compound & system & method & result \\
\hline
entrance-channel complex of the gas-phase MoBr4 + SiH3N(CH3)2 → Mo(N(CH3)2)Br3 + SiH3Br exchange reaction & 2S+1 = 3 & ωB97X-D3(BJ) & Si-Br distance (bond that the reaction forms) 3.31 Å; Si-Br Mayer bond order (bond that the reaction forms) 0.05 \\
gas-phase reaction MoO2Br2 + Si(OH)3(Si(OH)3) → MoO2(Si(OH)3)Br + SiBr(OH)3 & second reactant: a molecular model of an oxygen vacancy, which is an Si-Si bond; surface modeled: silica & ωB97X-D3(BJ) & Si-Br distance (new bond in the second product) 2.22 Å; Si-Br Mayer bond order (new bond in the second product) 1.10; Hirshfeld charge on the Si in the second product 0.51 e \\
reactant complex (RC) of the silylation ScBr3(g) + Si2Cl6(g) → Sc(SiCl3)Br2(g) + SiBrCl3(g) & 2S+1 = 1 & ωB97X-D3(BJ) & Si-Br distance (bond that the reaction forms) 3.75 Å; Si-Br Mayer bond order (bond that the reaction forms) 0.03 \\
transition structure for formation of BH2Br and SiH3Br via gas-phase ligand exchange of BHBr2 with SiH4 & reaction path with 2S+1 = 1 & ωB97X-D3(BJ) & Si-Br distance (forming bond) 2.50 Å; Si-Br Mayer bond order (forming bond) 0.61 \\